{"compound": "BaAgCu2", "space_group": "R-3m", "method": "HSE06 hybrid DFT", "lowest optical-branch frequency at the BZ center (negative for an imaginary mode) [cm^-1]": 47.08}
{"compound": "CdBe4S2Se3", "space_group": "I-4m2", "method": "r2SCAN meta-GGA", "lowest optical-branch frequency at the BZ center (negative for an imaginary mode) [cm^-1]": 50.19}
{"compound": "CoAg₆", "space_group": "R3̄m, #166", "method": "EAM (force field)", "lowest optical-branch frequency at the BZ center (negative for an imaginary mode) [cm^-1]": 60.89}
{"compound": "Ti₂MoGe₂Si₄", "space_group": "C222, #21", "method": "PET-OMAD-S (machine-learned potential)", "lowest optical-branch frequency at the BZ center (negative for an imaginary mode) [cm^-1]": 126.6}
{"compound": "ZrRhPdCu", "space_group": "Pmmm, #47", "method": "PET-OMat-S (machine-learned potential)", "lowest optical-branch frequency at the BZ center (negative for an imaginary mode) [cm^-1]": 137.3}
{"compound": "ScNiCuAl", "space_group": "P3̄m1, #164", "method": "SevenNet-0 (machine-learned potential)", "lowest optical-branch frequency at the BZ center (negative for an imaginary mode) [cm^-1]": 84.50}
{"compound": "Zn₇Se₅Te₂", "space_group": "R3m, #160", "method": "MACE-MPA-0 (machine-learned potential)", "lowest optical-branch frequency at the BZ center (negative for an imaginary mode) [cm^-1]": 23.70}
{"compound": "KCdPS4", "space_group": "I-4", "method": "SevenNet-0 (machine-learned potential)", "lowest optical-branch frequency at the BZ center (negative for an imaginary mode) [cm^-1]": -34.17}
{"compound": "K₂NaBi", "space_group": "P6₃/mmc, #194", "method": "PET-MAD-S 1.6 (machine-learned potential)", "lowest optical-branch frequency at the BZ center (negative for an imaginary mode) [cm^-1]": 33.98}
{"compound": "In₅BSb₆", "space_group": "C222, #21", "method": "PET-MAD-S 1.6 (machine-learned potential)", "lowest optical-branch frequency at the BZ center (negative for an imaginary mode) [cm^-1]": 40.52}
{"compound": "HfZr₂N", "space_group": "Immm, #71", "method": "DFT (PBEsol)", "lowest optical-branch frequency at the BZ center (negative for an imaginary mode) [cm^-1]": 129.6}
{"compound": "NbTi2SiC4", "space_group": "P3m1", "method": "MACE-MPA-0 (machine-learned potential)", "lowest optical-branch frequency at the BZ center (negative for an imaginary mode) [cm^-1]": 79.78}